First-principles data

Formula; Space group; Theory; Remark; Energy of formation [eV/atom]; measured
cubic KCs3H4; Pm-3m, #221; LDA; -; -0.3; -
In2BAs2Sb; I-4m2; MACE-MPA-0 (machine-learned potential); doubtful: it relaxed to a cell whose proportions differ from the given one's by over 8%; 0.2; -
trigonal NbTiSi; P3m1, #156; r2SCAN; -; -0.1; -
wurtzite mercury sulfide; P6_3mc, #186; LAK; doubtful: it includes the strain energy of another functional's geometry; 0.0; HgS (phase not stated): formation enthalpy -58.2 kJ/mol (298 K)
3R-calcium digermanide; -; PBEsol; -; -0.5; -
ZnIn2; Fm-3m; r2SCAN; -; 0.0; -
chalcopyrite LiGaTe2; I-42d; optB88-vdW; doubtful: it includes the strain energy of another functional's geometry; -0.7; -
cubic AuCaP; F-43m, #216; LDA; -; -0.7; -
cubic Laves phase LaAl2; Fd-3m; LAK; -; -0.5; formation enthalpy -150.7 kJ/mol
tetragonal SiRuGe; P4/nmm, #129; r2SCAN; -; -0.3; -
NbWSi4; Cmmm; PET-OMat-S (machine-learned potential); -; -0.4; -
tetragonal NbTaC2; P4/mmm, #123; r2SCAN; -; -0.7; -
tetragonal WTiCN; P4/mmm, #123; PBEsol; -; -0.7; -
tetragonal NbTi2ZrN4; P4mm, #99; PBEsol; -; -1.7; -
cubic NbTi3H8; Pm-3m, #221; PET-OMAD-S (machine-learned potential); -; -0.5; -
wurtzite ZnSe; P63mc; LAK; -; -0.9; ZnSe (F-43m): formation enthalpy -164.54 kJ/mol (298 K)